Calculated properties

Within HISS, gallium on the zinc site next to the zinc vacancy in IGZO (P2/m, no. 10) (ordered cations, spin moment of 1 μB in the 0 charge state and 0 μB in the -1 charge state) (remark: one charge is never the lowest (negative U); such values missed their lab check) is found to have a free-to-bound emission linewidth at 0 K (electron capture in charge state 0) of 0.54 eV. Within r2SCAN+rVV10, β-Si<sub>3</sub>N<sub>4</sub>(10-10) with 4.5 NH<sub>2</sub> and 4.5 NH per nm², after replacing 0.8 NH<sub>2</sub> per nm² by F (simulation cell with a 1.32 nm² cross-section parallel to the surface) is found to have a pre-modification mean Bader charge of surface Si that becomes bonded to 1 added F of 3.21 e, an avg. Bader partial charge, surface Si carrying 1 added F, after modification of 3.25 e, an initial mean bond distance to back-bonded N neighbors, intact bonds, for surface Si that takes up 1 added F of 1.733 angstrom and an average length of the unbroken Si–N back bonds after surface modification, for surface Si atoms with 1 added F attached of 1.710 angstrom. An In atom (bonded to 6 O; 3.91 Å from the defect) at an O vacancy holding one H (charge +1; as H on metal; the missing O was bonded to 4 In; nearest metals In at 2.1 Å, In at 2.2 Å, In at 2.6 Å, In at 2.6 Å and In at 3.7 Å) in amorphous In-Ga-Zn oxide (In:Ga:Zn = 3:1:1) was studied in HSE06 on r2SCAN geometries (remark: such values missed their lab check, which had only other elements; a learned potential made the glass; the sign means little, as η is near 1), where its quadrupole coupling constant C_Q of ¹¹⁵In equals 238 MHz. Within RPBE, diffusion of the F interstitial or interstitialcy along the (11-21) twin boundary in WC-type TaN (remark: not checked against measurements) is found to have a migration energy barrier in the [1-100] direction of 1.79 eV, a migration energy barrier in the [11-2-6] direction of 1.89 eV, a minimum migration barrier over directions, relative to the bulk value of -1.57 eV and a migration barrier in the easiest direction minus the bulk's, plus the segregation energy of -2.92 eV. Within binary-encounter-Bethe (BEB) theory on G0W0 levels//ωB97X-D3(BJ), gaseous As(SiMe3)Cl2 (name: dichloro(trimethylsilyl)arsine) (remark: not checked against measurements) is found to have a total ionization cross section at an incident electron energy of 10 eV of 0.232 Å², a total ionization cross section at an incident electron energy of 12 eV of 1.01 Å², a total ionization cross section at an incident electron energy of 15 eV of 3.93 Å², a total ionization cross section at an incident electron energy of 20 eV of 9.92 Å², a total ionization cross section at an incident electron energy of 30 eV of 17.8 Å² and a total ionization cross section at an incident electron energy of 50 eV of 23.5 Å². Within PBEsol ΔSCF on r2SCAN+rVV10 geometries, a C atom (bonded to 2 O and C, and to O of the surface) of intact adsorbed acetic acid on hydroxylated (0001) surface of hexagonal La<sub>2</sub>O<sub>3</sub> with 10.0 OH groups per nm² (surface coverage 0.83 nm⁻²) (remark: its lab check passed, but had no case like this; one of several forms of this termination; the surface is metastable, as it has a lower form; at best metastable, as a reacted form is lower; a bond of the surface opens; a little less sure, as it converged slowly) is found to have a C 1s binding energy (referenced to the vacuum level of the adsorbate-free surface, calibrated to one measured line) of 292.48 eV. Random substitution of aluminum by chlorine in scandium trialuminide (Pm-3m, no. 221) (16% of Al sites, equivalent to 12.0 per 100 total lattice sites) was studied in DFT-PBEsol (remark: many defects may have changed form on relaxing), where its typical nearest-neighbor distance d(Cl–Cl) equals 2.99 angstrom, its typical nearest-neighbor distance from Cl to Sc equals 2.59 angstrom, its typical nearest-neighbor distance from Cl to Al equals 2.48 angstrom, its typical nearest-neighbor distance d(Sc–Sc) equals 3.99 angstrom, its typical nearest-neighbor distance from Sc to Al equals 2.85 angstrom and its typical nearest-neighbor distance d(Al–Al) equals 2.77 angstrom. Vacancy-assisted lanthanum migration in niobium nitride (P-6m2, no. 187) (Nb-site substitutional–vacancy pair, vacancy also on the Nb site) was studied in DFT (r2SCAN), where its net atomic charge of La from Bader analysis, lowest-energy state equals 1.47 e, its m_La, lowest-energy state equals 0 μ_B, its relaxation volume in the lowest-energy state equals 6.3 Å^3 and its shortest La–N interatomic distance in the most stable configuration equals 2.33 angstrom. Within LAK on r2SCAN geometries, an In atom (bonded to 6 O; 2.42 Å from the defect) at an O vacancy with one H 4.2 Å away (charge -1; as H on metal; the missing O was bonded to 1 In and 2 Ga; the metals nearest to the vacant site are Zn at 1.7 Å, In at 1.8 Å, In at 2.3 Å, In at 2.4 Å and Ga at 3.5 Å) in a-InGaZnO (In:Ga:Zn = 4:1:1) (remark: such values missed their lab check, which had only other elements; a learned potential made the glass; metals trap two of the electrons, and in HSE06 such forms are almost never as stable as charge +1) is found to have a quadrupole coupling constant C_Q of ¹¹⁵In of 120 MHz. Within optB88-vdW//rev-vdW-DF2, CHOH on Cp-precovered Rh(111) (1.3 Cp/nm²) (1.57 nm² of surface per periodic cell) (remark: the same calculation in rev-vdW-DF2 missed its lab check on clean surfaces) is found to have a formation energy taking CH<sub>4</sub>(g), H<sub>2</sub>O(g) and H<sub>2</sub>(g) as reference states of 1.19 eV. fluorine interstitial near the heterointerface of an amorphous Al<sub>2</sub>O<sub>3</sub> film on amorphous InGaZn<sub>4</sub>O<sub>7</sub> (inside the amorphous Al<sub>2</sub>O<sub>3</sub> film, 0.1 Å off interface 1, +1 state bonded to 1 aluminum and 1 zinc, -1 state bonded to 2 aluminum) was studied in DFT (r2SCAN) (remark: one site in one model; one charge is only metastable; the glass itself may hold the carrier; includes a wider rearrangement of the stack; involves a charge at which the stack's own anions bond to each other; the defect moves or rebonds away from this site; not converged with the cell's size; the same calculation in HSE06 missed its lab check), where its E(+1/0) − E<sub>V</sub>, with E<sub>V</sub> of amorphous InGaZn<sub>4</sub>O<sub>7</sub> equals -0.34 eV and its E(+1/-1) − E<sub>V</sub>, with E<sub>V</sub> of amorphous InGaZn<sub>4</sub>O<sub>7</sub> equals -0.13 eV. Within r2SCAN+rVV10 on rev-vdW-DF2 geometries, an ordered monolayer of the phosphonic acid C6H6F9O3P (R-PO(OH)2 → RPO3H* + H*, R = 1H,1H,2H,2H-perfluorohexyl, H* on a surface anion) on bare anatase TiO2(101) (2.07 molecules per nm², 2 per cell) (remark: this kind of calculation missed its lab check; such changes were mostly too negative) is found to have a coating-induced work function change Δφ from the vacuum level shift under flat-band conditions of -0.12 eV. Within r2SCAN ΔSCF on r2SCAN+rVV10 geometries, an O atom (bonded to O, and to As of the surface) of intact adsorbed O3 on bare In<sub>0.5</sub>Ga<sub>0.5</sub>As (110) substrate (surface coverage 0.69 nm⁻²) (remark: its lab check passed, but had no case like this; the alloy is an ordered stand-in; at best metastable, as a reacted form is lower; less sure, as electrons probably drifted into a level that the hole pulls down) is found to have an O 1s binding energy (referenced to the vacuum level of the adsorbate-free surface, calibrated to one measured line) of 536.64 eV. Within HSE06 on r2SCAN geometries, a Zn atom (bonded to 3 O; to 4 O without the defect; 2.74 Å from the defect) at an O vacancy holding two H (charge +2; as one H on metal and a hydroxyl; the missing O was bonded to 4 Zn; nearest metals Zn at 1.8 Å, Zn at 2.1 Å, Zn at 2.7 Å, Zn at 2.9 Å and Ga at 3.5 Å) in a-InGaZnO (In:Ga:Zn = 1:3:6) (remark: such values missed their lab check; a learned potential made the glass) is found to have a nuclear quadrupole coupling constant C_Q of ⁶⁷Zn of 51.7 MHz. O atom adsorption on the (110) surface of ruthenium aluminide (Pm-3m, no. 221) (O at the step of the unreconstructed (5 4 -1) vicinal (step line [1-11], 10.9 Å terraces, 10.3 Å of step per O), neighbours 1 edge Al and 1 edge Ru) was studied in r2SCAN+rVV10 on rescaled PBEsol geometries (remark: not checked against measurements; run without spin, though a magnetic state may lie lower), where its energy relative to the most stable terrace site equals 0.02 eV. An O atom (bonded to 3 Ga; 3.21 Å from the defect) at an O vacancy holding one H (charge +1; as H on metal; the missing O was bonded to 1 In and 2 Ga; nearest metals Ga at 1.7 Å, In at 2.1 Å, Ga at 2.3 Å, Ga at 3.2 Å and Ga at 3.4 Å) in amorphous InGaO_x (In/Ga = 1/5) was studied in HSE06 on r2SCAN geometries (remark: such values missed their lab check; a learned potential made the glass), where its ¹⁷O quadrupolar coupling constant C_Q equals 4.90 MHz. the gas-phase protolysis SiF2(CH3)2 + HF → SiF3CH3 + CH4 was studied in r2SCAN-D4//ωB97X-D3(BJ) (remark: the same calculation in ωB97M-V missed its lab check on activation energies), where its H(TS) − H(separated reactants) at 298 K on the singlet (S = 0) surface equals 112.7 kJ mol⁻¹. an unsupported 6-cation-layer slab model of the rutile (P42/mnm) SnO<sub>2</sub> (110) surface (2×1 cell, bare, doped with 2 N for O and 1 O vacancy per 43 Å² cell, dopants in the middle layers) was studied in r2SCAN+rVV10 (remark: not checked against measurements), where its nitrogen incorporation energy with uptake of NH<sub>3</sub> and release of H<sub>2</sub>O equals 3.092 eV per N and its vacuum-level step change abs(ΔE<sub>vac</sub>(doped) − ΔE<sub>vac</sub>(undoped)) equals 0.03 eV. A magnesium-on-silicon substitution next to a phosphorus-on-carbon substitution in 4H-silicon carbide (4H polytype, charge +1, spin 1, on the quasi-cubic site of C and the quasi-cubic site of Si, about Cs symmetry, nucleus: P with 3 Si at 2.14 to 2.16 Å and 1 Mg at 2.36 Å, part of the defect, 3.19 Å from the atom with the most spin) was studied in DD-PBE0 on HSE06 geometries (remark: the isotropic part lacks core polarization), where its ³¹P Fermi contact hyperfine constant equals 113 MHz and its dipolar ³¹P hyperfine coupling T (A∥ = A<sub>iso</sub> + 2T) equals 24.9 MHz. wurtzite-structure GaN containing 8.33 at.% calcium and 8.33 at.% titanium relative to total cations (biaxially strained (-2%) (0001) film, single Ga<sub>40</sub>Ca<sub>4</sub>Ti<sub>4</sub>N<sub>48</sub> SQS, coherent polarization reversal through the layered hexagonal phase) was studied in HSE06 on r2SCAN+rVV10 geometries, where its theoretical electronic band gap (at the transition state) equals 2.90 eV. Within HSE06 ΔSCF on r2SCAN+rVV10 geometries, a C atom (bonded to 3 H and Al; one of 2 alike) of intact adsorbed AlMe2(OiPr) on bare GaN (10-10) substrate (surface coverage 1.01 nm⁻²) (remark: its lab check passed, but had no case like this; at best metastable, as a reacted form is lower) is found to have a C 1s binding energy (referenced to the vacuum level of the adsorbate-free surface, calibrated to one measured line) of 287.78 eV. Within r2SCAN+rVV10, (001)-oriented tetragonal P4mm BaTiO<sub>3</sub> sandwiched between a SrO-terminated SrRuO<sub>3</sub>(001) bottom electrode and a SrO-terminated SrMoO<sub>3</sub>(001) top electrode, electrodes shorted (17 cation planes thick, ending in TiO2, cubic perovskite SrRuO3 and cubic perovskite SrMoO3 strained to fit the film, abrupt single-domain model, polarized away from the top interface, at the interface that the polarization points toward) (remark: not checked against measurements) is found to have a number of contacts from film Ti to electrode O, normalized by interface area of 6.4 per nm², a smallest interatomic separation between film-side Ti and electrode-side O of 1.82 angstrom, an average Ti–O contact length (Ti in the film, O in the electrode) of 1.82 angstrom, a number of contacts from film O to electrode Sr, normalized by interface area of 25.4 per nm², a smallest interatomic separation between film-side O and electrode-side Sr of 2.83 angstrom and an average O–Sr contact length (O in the film, Sr in the electrode) of 2.83 angstrom. Sulfur hopping between interstitial positions in rhodium silicide (Pnma, no. 62) (via kick-out of Si by S, along [100], the slowest diffusion direction) was studied in r2SCAN+rVV10 + harmonic transition-state theory on rescaled r2SCAN geometries and vibrations (remark: not checked against measurements; most of the impurity would be trapped at vacancies, so a measured diffusivity would be lower), where its log₁₀ D (D in m²/s) at 100 °C equals -25.1, its log₁₀ D (D in m²/s) at 400 °C equals -16.5, its log₁₀ D (D in m²/s) at 800 °C equals -12.6, its Arrhenius activation energy E<sub>a</sub> of diffusion at 400 °C equals 1.42 eV and its base-10 logarithm of the Arrhenius prefactor for diffusion in m²/s at 400 °C equals -5.8. Within harmonic transition-state theory on optB88-vdW//rev-vdW-DF2, Si<sub>2</sub>H<sub>6</sub>* → SiH<sub>3</sub>SiH<sub>2</sub>* + H* on Si/Ti-terminated Ti<sub>5</sub>Si<sub>3</sub>(0001) (remark: the same calculation in rev-vdW-DF2 missed its lab check on barriers; the program warned about an electronic state; the barrier may be too low, as DFT didn't follow the whole path; it probably has a faster way to split) is found to have a log10 k<sub>f</sub>(200 °C) in s⁻¹ of 10.2, a log10 k<sub>f</sub>(300 °C) in s⁻¹ of 10.7, a log10 k<sub>f</sub>(400 °C) in s⁻¹ of 11.0, a 300 °C reverse rate constant per site at unit coverages, log10(k/s⁻¹) of -0.3 and a log₁₀ of the surface reaction probability per collision from the gas phase at 300 °C of 0.0.